Calculated properties

formula  symmetry  system  functional  remark  ionization potential (IP) [eV]  measured
MgCoO2  Pmn21  (100) slab, 9.8 Å film  r2SCAN  not the ground state  4.17  -
monoclinic hafnium oxide  -  (010) slab, 5.2 Å film  HSE06@PBE  -  5.08  -
YNbN2S  P-6m2  (11-20) surface, 3.6 Å film  HSE06@PBE  -  6.72  -
SnGeN2  Ima2  (010) slab, 11.5 Å film  PBEsol  -  4.51  -
In3Te2S  -  sheet  PBE  doubtful  5.42  -
monoclinic InGaO3  C2/m  (100) slab, 6.5 Å film  HSE06@PBE  -  8.08  -
ilmenite-type lithium metaarsenate  R-3  (11-20) slab, 4.8 Å film  LDA  -  7.83  -
Cd2PI  P3m1  (11-20) slab, 6.5 Å film  PBEsol  -  5.42  -
1T-platinum diselenide  -  freestanding sheet, 3 layers  rVV10  -  5.03  -
corundum-type In2O3  R-3c  (0001) surface, 12.1 Å film  HSE06@PBE  -  7.53  In2O3 (Ia-3): ionisation energy = 8.15 eV
alumina  -  (0001)-oriented film, about 9 Å thick  HSE06@PBE  -  7.94  -
SnGeS4  -  freestanding sheet  SCAN  -  6.77  -
CdSnS3  R-3  (11-20) slab, 9.9 Å film  PBE  -  6.41  -
Sn7S2Se5  C2/m  (110) slab, 8.1 Å film  PBE  -  4.72  -
beta-NaFeO2-type magnesium silicon nitride  -  (010) slab, 13.0 Å film  PBE  -  5.47  -
zinc-blende gallium nitride  F-43m  (110) slab, 7.9 Å film  PBEsol+D3(BJ)  -  5.83  GaN (P63mc): ionisation energy = 7.5 eV (p-type; sum of electron affinity and band gap)